{"formula": "ZnHgSTe", "sg": "P4/mmm", "xc": "MACE-MPA-0 (machine-learned potential)", "volume [Å³ per atom]": 24}
{"formula": "Fe", "sg": "Fm-3m", "xc": "optB88-vdW", "remark": "doubtful", "elastic constant C44 [GPa]": 240.6, "Poisson's ratio (Hill average)": 0.249, "longitudinal speed of sound in a polycrystal [km/s]": 7.582, "transverse speed of sound in a polycrystal [km/s]": 4.382, "elastic Debye temperature [K]": 666.9, "expt.": "Fe (Im-3m): Poisson's ratio 0.293 (293 K, soft), longitudinal speed of sound 5960 m/s (298 K, Armco iron), transverse speed of sound 3.25 km/s (298 K, isotropic average from elastic moduli), Debye temperature 457 K (single crystal, calorimetric, heat capacity Debye fit)"}
{"formula": "In4GaSb5", "sg": "R3m", "xc": "PET-OMAD-S (machine-learned potential)", "lowest optical phonon at the zone centre (negative if imaginary) [cm⁻¹]": 25.41}
{"formula": "MgZn5O6", "sg": "P3m1", "case": "(0001) in-plane biaxial strain of +1%", "xc": "DFT (PBE)", "volume [Å³ per atom]": 12}
{"formula": "NbZrTi2O8", "sg": "I-4m2", "xc": "PW91", "remark": "doubtful", "density of states within about 0.4 eV of the Fermi level [states/eV per atom]": 0.314}
{"formula": "KNbO3", "sg": "Pm-3m", "case": "-2% biaxial strain in the (001) plane", "xc": "DFT (PBEsol)", "remark": "without LO-TO splitting", "highest zone-center phonon [cm⁻¹]": 551, "expt.": "unstrained KNbO3 (cubic, Pm-3m): highest zone-centre phonon 826 cm⁻¹ (710 K, LO3 mode, IR reflectance)"}
{"formula": "zinc-blende SnGe", "xc": "GFN1-xTB (tight binding)", "shear modulus (Hill average) [GPa]": 22.25, "Young's modulus (Hill average) [GPa]": 59.92, "elastic constant C11 [GPa]": 86.25, "elastic constant C12 [GPa]": 54.35, "elastic constant C44 [GPa]": 27.81}
{"formula": "LuGaSn", "sg": "Imma", "case": "at 1.5 GPa", "xc": "MACE-MPA-0 (machine-learned potential)", "volume [Å³ per atom]": 23}
{"formula": "Mg3ZnO4", "sg": "P3m1", "case": "+1.5% biaxial strain in the (11-20) plane", "xc": "DFT (PBEsol)", "strain normal to the (11-20) plane [%]": -1.469}
{"formula": "Sr2HgB2O6", "sg": "R-3m", "case": "-3% biaxial strain in the (0001) plane, other dimensions held", "xc": "DFT (PBE)", "electron effective mass [electron masses]": 0.36}
{"formula": "ZnHfO3", "sg": "R3c", "case": "-1% biaxial strain in the (11-20) plane", "xc": "DFT (PBE)", "volume [Å³ per atom]": 12}
{"formula": "GeSi3", "sg": "P3m1", "xc": "DFT-LDA", "lowest optical phonon at the zone centre (negative if imaginary) [cm⁻¹]": 82.00}
{"formula": "Cu2PbPAs", "sg": "P4mm", "case": "6 GPa", "xc": "PET-OMat-S (machine-learned potential)", "volume [Å³ per atom]": 19}
{"formula": "VMnN", "sg": "I4_1md", "case": "uniaxial strain ∥ [100]: +3%", "xc": "DFT (PBE)", "remark": "doubtful", "lattice constant c [Å]": 7.640, "density [g/cm³]": 6.436, "mean distance to the nearest neighbour [Å]": 1.929, "shortest distance from Mn to its first shell of neighbours [Å]": 1.951, "longest distance from Mn to its first shell of neighbours [Å]": 2.050, "mean transverse strain [%]": -1.055}
{"formula": "LuIn2Ge", "sg": "P4/mmm", "xc": "PW91", "volume [Å³ per atom]": 23}
{"formula": "Zn2SSe", "sg": "P6_3mc", "xc": "DFT (PBEsol)", "lowest optical phonon at the zone centre (negative if imaginary) [cm⁻¹]": 44.07}
{"formula": "PbCdS2", "sg": "P3m1", "xc": "DFT (PBE)", "formation energy [eV per atom]": -0.5}
{"formula": "BaMn2Al9", "sg": "C2/c", "xc": "DFT (PBE)", "volume [Å³ per atom]": 19}
{"formula": "MgGe2HfO5", "sg": "P3m1", "xc": "rVV10", "volume [Å³ per atom]": 15}
{"formula": "Ce2SbBi", "sg": "R-3m", "xc": "DFT (PBEsol)", "remark": "doubtful", "density of states within about 0.2 eV of the Fermi level [states/eV per atom]": 3.367, "spin polarisation near the Fermi level [%]": 88.26}
{"formula": "Hf2Ag", "sg": "I4/mmm", "xc": "PET-OMat-S (machine-learned potential)", "volume [Å³ per atom]": 21}
{"formula": "CsVAs2Te7", "sg": "C2", "xc": "vdW-DF-C09", "calculated band gap [eV]": 0.0}
{"formula": "beta-NiAs2", "xc": "DFT (PBE)", "formation energy [eV per atom]": -0.2}
{"formula": "Ge4SSe3", "sg": "Pmm2", "case": "at 3 GPa", "xc": "rev-vdW-DF2", "lattice constant a [Å]": 3.922, "lattice constant b [Å]": 3.943, "lattice constant c [Å]": 10.81, "density [g/cm³]": 5.555, "mean distance to the nearest neighbour [Å]": 2.489, "shortest distance from Ge to its first shell of neighbours [Å]": 2.375}
{"formula": "InCu3O2", "sg": "R-3m", "xc": "SevenNet-0 (machine-learned potential)", "remark": "doubtful: it relaxed to a cell whose proportions differ from the given one's by over 8%", "formation energy [eV per atom]": -0.5}
{"formula": "Cs6OCl4", "sg": "R-3c", "case": "uniaxial strain ∥ [0001]: -1%", "xc": "MACE-MPA-0 (machine-learned potential)", "energy relative to the unstrained cell [meV/atom]": 0.282, "uniaxial stress, positive in tension [GPa]": -0.221}
{"formula": "HfSiO4", "sg": "Pmc2_1", "xc": "HSE06@PBE", "calculated smallest direct gap [eV]": 6.705}
{"formula": "In2NP", "sg": "P-4m2", "xc": "r2SCAN meta-GGA", "elastic constant C44 [GPa]": 51.47, "Poisson's ratio (Hill average)": 0.320, "Vickers hardness (empirical estimate) [GPa]": 5.884, "longitudinal speed of sound in a polycrystal [km/s]": 5.099, "transverse speed of sound in a polycrystal [km/s]": 2.623, "elastic Debye temperature [K]": 321.5}
{"formula": "YSc3In2N6", "sg": "Pmm2", "xc": "DFT (PBE)", "volume [Å³ per atom]": 13}
{"formula": "rock-salt MgS", "case": "(001) in-plane biaxial strain of -2%", "xc": "B3LYP", "calculated band gap [eV]": 4.2}
{"formula": "La2NiTiO6", "sg": "P4/mmm", "xc": "CHGNet 0.3.0 (machine-learned potential)", "bulk modulus [GPa]": 164}
{"formula": "W3Ta", "sg": "P2/m", "xc": "PET-OMAD-S (machine-learned potential)", "bulk modulus [GPa]": 264}